Simulation summary

Ge₃Si₃N₈ (P-6, no. 174), C_N (next to 3 Ge), substituted fraction x = 1/16 by DFT-PBEsol → total spin magnetic moment of the cell 1 μ_B, maximum local spin moment 0.365 μ_B
KLiTe (P4/nmm), Co substituting for Li, under +1.5% of biaxial strain in the (001) plane, 12.5% Co by WC → total spin magnetic moment of the cell 2 μ_B, maximum local spin moment 1.834 μ_B
SrCu₂O₂ (Fddd, no. 70), N_O, substituted fraction x = 1/12 by MS2 → total spin magnetic moment of the cell 1 μ_B, maximum local spin moment 0.164 μ_B
Cd₆S₃SeTe₂ (P3m1, no. 156), In_Cd (site 6 of 6), substituted fraction x = 1/18 by DFT-PBEsol (remark: doubtful) → total spin magnetic moment of the cell 0.455 μ_B, maximum local spin moment 0.036 μ_B
Ba₂SnTiO₆ (Amm2, no. 38), V_Ba⁰, 30-site supercell by DFT-PBE (remark: doubtful: the moment doesn't fit the electron count, so bands are partly filled on this k-mesh) → total spin magnetic moment of the cell 1.888 μ_B, maximum local spin moment 0.164 μ_B
CsI₃ (Pnma, no. 62), Te_I (4-fold site), substituted fraction x = 1/24 by DFT-PBEsol → total spin magnetic moment of the cell 1 μ_B, maximum local spin moment 0.195 μ_B
Cr₄S₃Se₃ (R3, no. 146), V_Cr⁰ (site 3 of 4), 30-site supercell by DFT (r2SCAN) (remark: doubtful) → total spin magnetic moment of the cell 0.281 μ_B, maximum local spin moment 3.006 μ_B
beta-Si₃N₄, S_N (site 2 of 2), substituted fraction x = 1/16 by rSCAN (remark: doubtful) → total spin magnetic moment of the cell 0.137 μ_B, maximum local spin moment 0.011 μ_B
InGaO₃ (P6₃/mmc, no. 194), P_O (3-fold site), substituted fraction x = 1/18 by DFT-PBEsol → total spin magnetic moment of the cell 0.938 μ_B, maximum local spin moment 0.251 μ_B
CsMnI₃ (P6₃/mmc, no. 194), V_I⁰, 30-site supercell by DFT (r2SCAN) (remark: doubtful) → total spin magnetic moment of the cell 0.002 μ_B, maximum local spin moment 4.420 μ_B
Ga₅AlN₆ (P3m1, no. 156), Si_N (site 6 of 6), x_Si = 5.56% by vdW-DF-cx (remark: doubtful: the moment doesn't fit the electron count, so bands are partly filled on this k-mesh) → total spin magnetic moment of the cell 0.750 μ_B, maximum local spin moment 0.271 μ_B
CsRbO₆Cl₂ (R3m, no. 160), Te_Cl (site 2 of 2), substituted fraction x = 1/6 by PBE+D3 → total spin magnetic moment of the cell 1 μ_B, maximum local spin moment 0.244 μ_B